Q: What does PET-OMat-S+D3(BJ) (machine-learned potential) give for Al2AsP (P-4m2) (3 + 3 superlattice)?
A: The volume is 21 Å³ per atom.